{"formula": "fluorosilicate glass (SiOF) with 7% F (modelled as Si36F8O68)", "case": "reaction Si-F + NH3 → Si-NH2 + HF of one molecule with one Si-F bond, at one 1.58 Å bond picked for a low transition state, with the attacked Si bonded to F at 1.58, O at 1.60, O at 1.61 and O at 1.62 Å, and the leaving F to Si at 1.58 Å, the 1st of 2 such", "xc": "rev-vdW-DF2 on r²SCAN+rVV10 geometries", "remark": "not checked against measurements; the glass is a bond-switching model", "initial-state energy (molecule next to the bond) referenced to the free gas and the bare glass [eV]": -0.14}
{"formula": "amorphous SiO2 of ordinary density, built by bond switching", "case": "reaction Si-O + H2O → Si-OH + H-O of one molecule with one Si-O bond, at one 1.64 Å bond picked for a low product, with the attacked Si bonded to 4 O, and the leaving O to 2 Si at an angle of 143° to the bond", "xc": "r²SCAN on r²SCAN+rVV10 geometries", "remark": "not checked against measurements; the glass is a bond-switching model", "initial-state energy (molecule next to the bond) referenced to the free gas and the bare glass [eV]": -0.14}
{"formula": "organosilicate glass (SiCOH) with CH3/Si = 2/3 (Si27C18O45H54 model)", "case": "reaction Si-CH3 + HBr → Si-Br + CH4 of one molecule with one Si-CH3 bond, at one 1.83 Å bond picked as typical, with the attacked Si bonded to 3 O and 1 C, and the leaving C to 3 H and 1 Si at angles of 109°, 110° and 113° to the bond", "xc": "r²SCAN+rVV10", "remark": "not checked against measurements; the glass is a bond-switching model", "initial-state energy (molecule next to the bond) referenced to the free gas and the bare glass [eV]": -0.44}
{"formula": "Zr2Al2O7 in non-crystalline form", "case": "reaction Zr-O + H2O → Zr-OH + H-O of one molecule with one Zr-O bond, at one 2.28 Å bond picked as typical, with the attacked Zr bonded to 8 O, and the leaving O to 2 Al and 2 Zr at angles of 99°, 102° and 135° to the bond", "xc": "rev-vdW-DF2 on r²SCAN+rVV10 geometries", "remark": "not checked against measurements; a learned potential made the glass; other bonds change too; the search is unsure in glasses with a metal", "initial-state energy (molecule next to the bond) referenced to the free gas and the bare glass [eV]": 1.99}
{"formula": "organosilicate glass (SiCOH) with 25% of the bridging O atoms replaced by CH2 (Si32C16O48H32 supercell)", "case": "reaction Si-C + HF → Si-F + H-C of one molecule with one Si-C bond, at one 1.85 Å bond picked for a low transition state, with the attacked Si bonded to 2 O and 2 C, and the leaving C to 2 H and 2 Si at angles of 107°, 108° and 120° to the bond", "xc": "r²SCAN+rVV10", "remark": "not checked against measurements; the glass is a bond-switching model", "initial-state energy (molecule next to the bond) referenced to the free gas and the bare glass [eV]": -0.54}
{"formula": "amorphous CaMgSi2O6", "case": "reaction Si-O + H2O → Si-OH + H-O of one molecule with one Si-O bond, at one 1.68 Å bond picked as typical, with the attacked Si bonded to 4 O, and the leaving O to 2 Si and 1 Ca at angles of 89° and 124° to the bond", "xc": "r²SCAN+rVV10", "remark": "not checked against measurements; a learned potential made the glass; other bonds change too; the search is unsure in glasses with a metal; includes a lasting rearrangement of the glass", "initial-state energy (molecule next to the bond) referenced to the free gas and the bare glass [eV]": 0.39}
{"formula": "hydrogenated amorphous silicon nitride (SiN:H) with 20% H (modelled as Si44N62H26)", "case": "reaction Si-H + H2S → Si-SH + H2 of one molecule with one Si-H bond, at one 1.47 Å bond picked as typical, with the attacked Si bonded to 1 H and 3 N, and the leaving H to 1 Si", "xc": "PBE0-D3(BJ) on r²SCAN+rVV10 geometries", "remark": "not checked against measurements; the glass is a bond-switching model", "initial-state energy (molecule next to the bond) referenced to the free gas and the bare glass [eV]": 0.12}
{"formula": "SiOCN glass (H atomic fraction 11%, model stoichiometry Si40O40N18C10H14)", "case": "reaction Si-O + NH3 → Si-NH2 + H-O of one molecule with one Si-O bond, at one 1.68 Å bond picked for a low transition state, with the attacked Si bonded to 2 O, 1 N and 1 C, and the leaving O to 2 Si at an angle of 153° to the bond", "xc": "rev-vdW-DF2 on r²SCAN+rVV10 geometries", "remark": "not checked against measurements; the glass is a bond-switching model; other bonds change too", "initial-state energy (molecule next to the bond) referenced to the free gas and the bare glass [eV]": -0.28}